First-principles data

crystal, space group, method, θD^el [K], expt.
TiTaCN, No. 156, DFT-PBEsol, 606.5, -
lutecium (Lu), No. 194, DFT-PBEsol, 200.2, "Debye temperature 185 K (0 K, from elastic constants)"